First-principles data

compound, system, theory, remark, highest harmonic frequency of the guest (host atoms fixed) [cm^-1], harmonic wavenumber ν̃ of the 2nd highest guest mode in a rigid glass matrix [cm^-1], 3rd largest harmonic wavenumber of the guest species with the host immobilized [cm^-1], "ω_harm of the guest (4th highest mode, fixed host) [cm^-1]", "ω_harm of the guest (5th highest mode, fixed host) [cm^-1]", "ω_harm of the guest (6th highest mode, fixed host) [cm^-1]"
7 at.% F-doped silica glass (SiOF) modeled as Si₃₆F₈O₆₈, "one H2O molecule, at rest in the deepest energy well of a single cell, centered 3.23 Å from the closest atom of the undisturbed matrix, with a closest contact of 2.33 Å between H and F", r²SCAN+rVV10, the glass is a bond-switching model, 3830, 3740, 1630, 330, 300, 210
"amorphous H₁₂Si₁₀₈ (a-Si:H, 10 at.% H)", "one NH3 molecule, at rest in the deepest energy well of a single cell, centered 2.58 Å from the closest atom of the undisturbed matrix, with a closest H–H contact of 1.88 Å", r²SCAN+rVV10, a learned potential made the glass; bonds of the glass change, 3400, 3380, 3300, 1590, 1580, 1320